* Ba$_{2}$Fe$_{3}$O$_{8}$ (I$\bar{4}$2m): HSE largest atomic moment 3.72 μB, magnetisation 0.00 T, lead of parallel spins over the best other order -324 meV per magnetic atom
* NiCoSnO5 (P-1): r²SCAN+U+rVV10 largest atomic moment 2.69 μB, magnetisation 0.00 T, lead of parallel spins over the best other order -209 meV per magnetic atom
* VBaF$_{4}$ (Cmc2$_{1}$): r²SCAN+U largest atomic moment 2.24 μB, magnetisation 0.00 T, lead of parallel spins over the best other order -8 meV per magnetic atom
* TiP$_{3}$N$_{6}$ (C2/c): r²SCAN+rVV10 (remark: the magnetic order is undecided) largest atomic moment 0.65 μB, magnetisation 0.10 T, lead of parallel spins over the best other order 1 meV per magnetic atom